DFT results

At the r2SCAN+rVV10 level, the (110) surface of VNiGe (Pnma) (9.3 Å film) shows an E$_{surf}$ of 2.43 J/m^2.
According to PET-OMat-S (machine-learned potential), a (110) slab of ordered Sr$_{0.5}$Ca$_{1.5}$Ge (Pmc2$_{1}$, No. 26) (film thickness 8.5 Å) has an E$_{surf}$ of 0.63 J/m^2.
At the PBEsol level, a (111) slab of In$_{2}$La$_{6}$N (Fm$\bar{3}$m, No. 225) (film thickness 11.6 Å) shows an E$_{surf}$ of 0.83 J/m^2.
At the r²SCAN level, a (10$\bar{1}$0) slab of Co$_{5}$Ir (P$\bar{6}$2m, No. 189) (film thickness 11.3 Å) shows an E$_{surf}$ of 2.30 J/m^2.
According to r2SCAN+rVV10, the (001) surface of orthorhombic CsMnO4 (Pnma) (4.0 Å film) has an E$_{surf}$ of 0.20 J/m^2.
According to OFR2, a (001) slab of Pt$_{5}$Rh$_{2}$ (C2/m, No. 12) (film thickness 6.1 Å) (remark: doubtful: it includes the strain energy of another functional's geometry) has an E$_{surf}$ of 2.30 J/m^2.
According to PET-OMat-S+D3(BJ) (machine-learned potential), a (100) slab of GdKTe$_{4}$ (P4/nbm, No. 125) (film thickness 13.5 Å) has an E$_{surf}$ of 0.59 J/m^2.
At the HSE06 level, the (100) surface of Nb4Ru5Co (C2/m) (13.3 Å film) (remark: doubtful: it includes the strain energy of another functional's geometry) shows an E$_{surf}$ of 3.02 J/m^2.
According to MACE-MPA-0 (machine-learned potential), a (110) slab of Al$_{4}$Pd$_{3}$Mn (P4/mmm, No. 123) (film thickness 10.5 Å) has an E$_{surf}$ of 1.25 J/m^2.
At the r²SCAN level, a (100) slab of KIO$_{2}$F$_{2}$ (Pca2$_{1}$, No. 29) (film thickness 4.1 Å) shows an E$_{surf}$ of 0.20 J/m^2.
According to SCAN+rVV10, a (101) slab of Ag$_{2}$AuS$_{2}$ (I4/mmm, No. 139) (film thickness 7.2 Å) (remark: doubtful: it includes the strain energy of another functional's geometry) has an E$_{surf}$ of 0.54 J/m^2.
According to LDA+U, a (100) slab of NiCo$_{2}$AgF$_{8}$ (Cmmm, No. 65) (film thickness 9.9 Å) (remark: not the ground state; doubtful: it includes the strain energy of another functional's geometry) has an E$_{surf}$ of 0.97 J/m^2.